According to HSE03, Hf3Se2 [I4/mmm, No. 139] has an electronic density of states near the Fermi level (within about 0.2 eV) of 0.266 states/eV per atom.

At the HISS level, a (010) thin film of Mo2Nb3W (film thickness ca. 8 Å, Miller indices {100} in the underlying tetragonal lattice, Re substitution at the outermost Mo positions) shows an electronic density of states near the Fermi level (within about 0.2 eV) of 0.754 states/eV per atom.

According to r²SCAN, the GaInZn (001) surface [C2/m, No. 12] (thickness t = 17.9 Å) has an electronic density of states near the Fermi level (within about 0.2 eV) of 0.369 states/eV per atom.

According to HSE, a (100) thin film of NbPt3 (about 9 Å thick, with palladium in place of the outermost platinum) has an electronic density of states near the Fermi level (within about 0.2 eV) of 0.540 states/eV per atom.

According to TM, RuTi4 [R-3m, No. 166] has an electronic density of states near the Fermi level (within about 0.2 eV) of 0.959 states/eV per atom.

At the r²SCAN level, the Ag2Pt3 (10-11) surface [P-3m1, No. 164] (thickness t = 9.4 Å) shows an electronic density of states near the Fermi level (within about 0.2 eV) of 0.775 states/eV per atom.

At the HSE level, AuBi [Fm-3m, No. 225] shows an electronic density of states near the Fermi level (within about 0.2 eV) of 0.433 states/eV per atom and an average Fermi velocity of 14.39 10⁵ m/s.

According to r²SCAN, the Al5CoTaTi3 (110) surface [P4mm, No. 99] (thickness t = 4.0 Å) has an electronic density of states near the Fermi level (within about 0.2 eV) of 0.406 states/eV per atom, a near-EF spin polarization of -14.25 % and a maximum spin magnetic moment on a single atom of 1.317 Bohr magnetons.

According to GGA-PBEsol, the (001) surface of Rh4Pd [Immm] (13.5 Å film) has an electronic density of states near the Fermi level (within about 0.2 eV) of 1.649 states/eV per atom.

At the HSE level, a (001) thin film of AgAlZr (film thickness ~11 Å, plane indexed on the ordered lattice) shows an electronic density of states near the Fermi level (within about 0.2 eV) of 0.440 states/eV per atom.

At the r²SCAN level, the AlSbTi4 (110) surface [C2/m, No. 12] (thickness t = 3.4 Å) shows an electronic density of states near the Fermi level (within about 0.2 eV) of 1.273 states/eV per atom.

According to r²SCAN, the AlIr2W (110) surface [P4/mmm, No. 123] (thickness t = 6.0 Å) has an electronic density of states near the Fermi level (within about 0.2 eV) of 0.707 states/eV per atom.

According to r²SCAN, C2Zr3 [R-3m, No. 166] has an electronic density of states near the Fermi level (within about 0.2 eV) of 0.424 states/eV per atom.

According to HSE, the CuGa5Ti4 (110) surface [P4/m, No. 83] (thickness t = 4.4 Å) has an electronic density of states near the Fermi level (within about 0.2 eV) of 0.686 states/eV per atom.

According to r2SCAN+D3(BJ)-ATM+SOC, the CdLaPd (10-10) surface [P-62m, No. 189] (thickness t = 13.2 Å) has an electronic density of states near the Fermi level (within about 0.2 eV) of 0.778 states/eV per atom.

At the HSE level, the (110) surface of Ti4Ru5Sn [P4/mmm] (6.5 Å film) shows an electronic density of states near the Fermi level (within about 0.2 eV) of 0.436 states/eV per atom.